Computed values

Task: estimate the LAK on r²SCAN geometries result for a Zn atom (neighbours O at 1.91, 2.00, 2.07 and 2.41 Å; H at 1.65 Å; nearest metal Zn at 2.86 Å; 1.65 Å from the defect) at an O vacancy holding one H (charge -1; as H on metal; the missing O was bonded to 4 Zn; nearest metals Zn at 1.3 Å, Zn at 1.7 Å, Zn at 1.7 Å, Zn at 2.8 Å and In at 3.3 Å) in amorphous In-Zn-O with In:Zn = 1:3 (remark: such values missed their lab check; a learned potential made the glass; it may ionize in a larger cell; metals trap two of the electrons, and in HSE06 such forms are almost never as stable as charge +1; includes a lasting rearrangement of the glass).
Answer: quadrupole coupling C_Q of ⁶⁷Zn 18.6 MHz and field-gradient asymmetry η 0.60

Task: estimate the r²SCAN with semicore states result for a Zn atom (bonded to 4 O at 1.91 to 2.22 Å) in a-InGaZnO (In:Ga:Zn = 5:1:6) (defect-free, quenched sample 1) (remark: such values missed their lab check; a learned potential made the glass).
Answer: quadrupole coupling C_Q of ⁶⁷Zn 28.0 MHz

Q: What does HSE06 on r²SCAN geometries give for a Zn atom (bonded to 4 O at 1.88 to 2.02 Å) in amorphous In-Ga-Zn oxide (In:Ga:Zn = 1:3:6) (defect-free, quenched sample 4) (remark: such values missed their lab check; a learned potential made the glass)?
A: The quadrupole coupling C_Q of ⁶⁷Zn is 14.3 MHz.

Task: estimate the HSE06 on r²SCAN geometries result for a Zn atom (bonded to 6 O at 2.03 to 2.37 Å) in non-crystalline InGaZnO$_{4}$ formed by cooling at 270 kelvin per picosecond (defect-free, quenched sample 4) (remark: such values missed their lab check; a learned potential made the glass).
Answer: quadrupole coupling C_Q of ⁶⁷Zn 11.9 MHz

Task: estimate the HSE06 on r²SCAN geometries result for a Zn atom (bonded to 4 O; 2.49 Å from the defect) at interstitial H (charge -1; as a hydroxyl; nearest metals Zn at 2.5 Å, Zn at 2.6 Å, In at 2.7 Å, In at 2.8 Å and Zn at 2.9 Å) in a-InGaZnO (In:Ga:Zn = 1:1:4) (remark: such values missed their lab check; a learned potential made the glass; it may ionize in a larger cell; metals trap two of the electrons, and in HSE06 such forms are almost never as stable as charge +1).
Answer: quadrupole coupling C_Q of ⁶⁷Zn 15.5 MHz

Task: estimate the DFT-r2SCAN result for a Zn atom (bonded to 5 O; 3.40 Å from the defect) at an O vacancy (charge +2; the missing O was bonded to 2 In and 1 Ga; nearest metals In at 2.3 Å, In at 2.3 Å, Ga at 2.4 Å, Zn at 2.6 Å and Zn at 3.4 Å) in a-InGaZnO (In:Ga:Zn = 4:2:3) (remark: such values missed their lab check; a learned potential made the glass).
Answer: quadrupole coupling C_Q of ⁶⁷Zn 13.0 MHz and field-gradient asymmetry η 0.89

Q: What does HSE06 on r²SCAN geometries give for a Zn atom (bonded to 4 O; 2.88 Å from the defect) at an O vacancy holding two H (charge 0; as two H on metals; the missing O was bonded to 1 In, 1 Ga and 2 Zn; nearest metals Zn at 2.0 Å, Zn at 2.0 Å, Ga at 2.5 Å, In at 2.8 Å and Zn at 3.1 Å) in amorphous In-Ga-Zn oxide (In:Ga:Zn = 2:1:2) (remark: such values missed their lab check; a learned potential made the glass; includes a lasting rearrangement of the glass)?
A: The quadrupole coupling C_Q of ⁶⁷Zn is 8.5 MHz.

Task: estimate the HSE06 on r²SCAN geometries result for a Zn atom (bonded to 4 O; 2.50 Å from the defect) at an O vacancy holding one H (charge +1; as H on metal; the missing O was bonded to 2 Ga and 1 Zn; nearest metals Ga at 1.8 Å, Zn at 1.9 Å, Zn at 2.5 Å, Ga at 3.2 Å and Zn at 3.6 Å) in amorphous Ga-Zn-O with Ga:Zn = 1:2 (remark: such values missed their lab check; a learned potential made the glass; includes a lasting rearrangement of the glass).
Answer: quadrupole coupling C_Q of ⁶⁷Zn 21.3 MHz

Task: estimate the LAK on r²SCAN geometries result for a Zn atom (bonded to 4 O at 1.91 to 2.14 Å) in a-InGaZnO (In:Ga:Zn = 1:1:2) (defect-free, quenched sample 2) (remark: such values missed their lab check; a learned potential made the glass).
Answer: quadrupole coupling C_Q of ⁶⁷Zn -19.5 MHz

Q: What does HSE06 on r²SCAN geometries give for a Zn atom (bonded to 4 O; 2.95 Å from the defect) at interstitial H (charge -1; as a hydroxyl; nearest metals Zn at 2.4 Å, Zn at 2.4 Å, Zn at 2.4 Å, Ga at 2.9 Å and Zn at 2.9 Å) in amorphous Ga-Zn-O with Ga:Zn = 1:5 (remark: such values missed their lab check; a learned potential made the glass; metals trap two of the electrons, and in HSE06 such forms are almost never as stable as charge +1)?
A: The quadrupole coupling C_Q of ⁶⁷Zn is 21.8 MHz.

Q: What does DFT-r2SCAN give for a Zn atom (neighbours O at 1.92, 1.95 and 1.99 Å; H at 1.73 Å; nearest metal Zn at 2.98 Å; 1.73 Å from the defect) at an O vacancy holding one H (charge -1; as H on metal; the missing O was bonded to 1 In, 2 Ga and 1 Zn; nearest metals Zn at 1.8 Å, In at 2.2 Å, Ga at 2.4 Å, Ga at 3.1 Å and Zn at 3.4 Å) in amorphous In-Ga-Zn oxide (In:Ga:Zn = 1:2:1) (remark: such values missed their lab check; a learned potential made the glass; it may ionize in a larger cell; metals trap two of the electrons, and in HSE06 such forms are almost never as stable as charge +1)?
A: The quadrupole coupling C_Q of ⁶⁷Zn is -18.2 MHz and the field-gradient asymmetry η is 0.56.

Task: estimate the DFT-r2SCAN result for a Zn atom (neighbours O at 1.87, 2.02 and 2.31 Å; H at 1.60 Å; nearest metal Zn at 2.88 Å; 1.6 Å from the defect) at an O vacancy holding one H (charge +1; as H on metal; the missing O was bonded to 3 In and 1 Zn; nearest metals Zn at 1.8 Å, In at 2.2 Å, In at 2.3 Å, In at 2.5 Å and In at 3.6 Å) in amorphous In-Ga-Zn oxide (In:Ga:Zn = 5:1:3) (remark: such values missed their lab check; a learned potential made the glass).
Answer: quadrupole coupling C_Q of ⁶⁷Zn 38.4 MHz and field-gradient asymmetry η 0.71

Task: estimate the HSE06 on r²SCAN geometries result for a Zn atom (bonded to 4 O; 2.34 Å from the defect) at interstitial H (charge -1; as H on metal; nearest metals Zn at 1.7 Å, Ga at 1.7 Å, Zn at 2.3 Å, Zn at 2.7 Å and Ga at 3.1 Å) in a-InGaZnO (In:Ga:Zn = 4:1:1) (remark: such values missed their lab check; a learned potential made the glass; usually not the lowest form at this charge).
Answer: quadrupole coupling C_Q of ⁶⁷Zn 21.0 MHz

Task: estimate the DFT-r2SCAN result for a Zn atom (bonded to 4 O; 2.51 Å from the defect) at an O vacancy holding two H (charge +2; as one H on metal and a hydroxyl; the missing O was bonded to 2 In and 2 Zn; nearest metals Zn at 1.9 Å, In at 2.0 Å, In at 2.3 Å, Zn at 3.0 Å and Zn at 3.5 Å) in amorphous In-Zn-O with In:Zn = 1:2 (remark: such values missed their lab check; a learned potential made the glass).
Answer: quadrupole coupling C_Q of ⁶⁷Zn -22.5 MHz and field-gradient asymmetry η 0.41

Task: estimate the DFT-r2SCAN result for a Zn atom (bonded to 4 O at 1.93 to 2.02 Å) in amorphous In-Ga-Zn oxide (In:Ga:Zn = 2:1:1) (defect-free, quenched sample 2) (remark: such values missed their lab check; a learned potential made the glass).
Answer: quadrupole coupling C_Q of ⁶⁷Zn -17.0 MHz and field-gradient asymmetry η 0.31

Task: estimate the HSE06 on r²SCAN geometries result for a Zn atom (bonded to 4 O; 3.89 Å from the defect) at an O vacancy (charge 0; the missing O was bonded to 2 Ga and 1 Zn; nearest metals Ga at 1.6 Å, Ga at 1.7 Å, Zn at 1.8 Å, Ga at 3.7 Å and Zn at 3.9 Å) in a-InGaZnO (In:Ga:Zn = 1:3:2) (remark: such values missed their lab check; a learned potential made the glass).
Answer: quadrupole coupling C_Q of ⁶⁷Zn -13.8 MHz

Q: What does DFT-r2SCAN give for a Zn atom (bonded to 4 O at 1.98 to 2.04 Å) in amorphous In-Zn oxide (In:Zn = 2:1) (defect-free, quenched sample 2) (remark: such values missed their lab check; a learned potential made the glass)?
A: The quadrupole coupling C_Q of ⁶⁷Zn is 11.0 MHz and the field-gradient asymmetry η is 0.83.

Q: What does DFT-r2SCAN give for a Zn atom (bonded to 5 O at 1.98 to 2.14 Å) in amorphous In-Zn-O with In:Zn = 1:1 (defect-free, quenched sample 2) (remark: such values missed their lab check; a learned potential made the glass)?
A: The quadrupole coupling C_Q of ⁶⁷Zn is 14.0 MHz and the field-gradient asymmetry η is 0.19.

Task: estimate the LAK on r²SCAN geometries result for a Zn atom (bonded to 4 O; 3.20 Å from the defect) at an O vacancy holding one H (charge +1; as H on metal; the missing O was bonded to 3 In; nearest metals In at 2.1 Å, In at 2.3 Å, In at 2.4 Å, In at 2.9 Å and Zn at 3.2 Å) in a-InGaZnO (In:Ga:Zn = 10:1:1) (remark: such values missed their lab check; a learned potential made the glass).
Answer: quadrupole coupling C_Q of ⁶⁷Zn 28.5 MHz

Task: estimate the HSE06 on r²SCAN geometries result for a Zn atom (bonded to 4 O; 3.64 Å from the defect) at an O vacancy (charge +2; the missing O was bonded to 4 Zn; nearest metals Zn at 2.0 Å, Zn at 2.4 Å, Zn at 2.4 Å, Zn at 2.5 Å and Zn at 3.2 Å) in amorphous In-Zn-O with In:Zn = 1:5 (remark: such values missed their lab check; a learned potential made the glass; includes a lasting rearrangement of the glass).
Answer: quadrupole coupling C_Q of ⁶⁷Zn 23.2 MHz